First-principles data

| crystal | space group | case | method | result |
|---|---|---|---|---|
| HgGa4As4Se | R3m | - | HSE06 | calculated electronic band gap 0.99 eV |
| Al5In4Sb9 | I-4m2 | - | r²SCAN+rVV10 | shear modulus G 27 GPa; E 70 GPa |
| MgBeSn2P4 | I-4 | (101) surface | r2SCAN | E_surf 0.79 J/m2 |
| Re2V4Si4O25 | P-1 | - | HSE06 | calculated minimum direct band gap 5.12 eV; calculated band gap with SOC 5.08 eV |
| delafossite CuGaO2 | R-3m | (11-20) surface, on: cation | r2SCAN | E_ads (H2O, metal/metalloid ion site) -1.05 eV |
| RhTa | P4/mmm | - | r2SCAN | magnetization M 0.00 μB per atom |
| Nb4Ta6Ac5Cs5O35 | P4 | - | r2SCAN | volume 16.1 Å^3/atom |
| IrMg2 | I4/mmm | - | r2SCAN | B0 84 GPa |
| Sn2Al8Zn15Ag8Te31 | P1 | - | HSEsol | volume 29.3 Å^3/atom |
| (11-20)-oriented Al10Ni5Fe4 surface | R-3m | - | r2SCAN | E_surf 1.91 J/m2 |
| Pd3Se | Cmcm | - | PBEsol | density 10.41 g/cc; energy relative to competing phases 27 meV per atom; electronic DOS g(EF) 0.31 per eV per atom |
| (112)-oriented Zr2LaBaAsO5 surface | P4/nmm | - | r2SCAN | E_surf 1.13 J/m2 |
| Hf3TiGe7TcF32 | P1 | - | r²SCAN+rVV10 | shear modulus G 14 GPa; E 36 GPa |
| Co15IrPt56 | C2/m | (001) surface | r2SCAN | adsorption energy of H2O calculated with the r²SCAN functional -0.61 eV; adsorption energy of NH3 calculated with the r²SCAN functional -1.00 eV; r2SCAN adsorption energy difference (H2O minus NH3) 0.39 eV |
| LaCo4Si3P9 | R3 | - | r²SCAN+rVV10 | magnetization M 0.00 μB per atom |
| (40-1)-oriented Cr4NiKS8 surface | C2/m | - | r2SCAN | E_surf 0.64 J/m2 |